First-principles data

rhombohedral CGe3Pb6 in R3m by mBEEF (remark: doubtful: it includes the strain energy of another functional's geometry) -> formation energy from the elements 0.5 eV per atom
Zr2AlO5 in Cmcm by LDA (remark: doubtful: it includes the strain energy of another functional's geometry) -> formation energy from the elements -3.5 eV per atom
Ca3MgZn3 in Imm2 by PET-OMAD-S (machine-learned potential) -> formation energy from the elements -0.2 eV per atom
Pb2Cu2Cr2TeS5 in Pm by SCAN+rVV10 (remark: doubtful: it includes the strain energy of another functional's geometry) -> formation energy from the elements -0.6 eV per atom
Pb3Si4C3 in R3m by r²SCAN -> formation energy from the elements 0.7 eV per atom
tetragonal AlLiMg2Te4 in I-42m by rSCAN (remark: doubtful: it includes the strain energy of another functional's geometry) -> formation energy from the elements -1.0 eV per atom
monoclinic CdKLiO2 in C2/m by HSE06 -> formation energy from the elements -1.3 eV per atom
tetragonal AlNi12Si3 in P4/mmm by mBEEF -> formation energy from the elements -0.5 eV per atom
trigonal Mg4S2SeTe in P3m1 by r²SCAN -> formation energy from the elements -1.4 eV per atom
monoclinic BIn2N6Sc3 in Pm by r²SCAN -> formation energy from the elements -1.0 eV per atom
PdNi3GeSi3 in R3 by GGA-PBEsol -> formation energy from the elements -0.4 eV per atom
tetragonal Al4GeSb2Se in I-42m by PET-MAD-S 1.6 (machine-learned potential) -> formation energy from the elements -0.3 eV per atom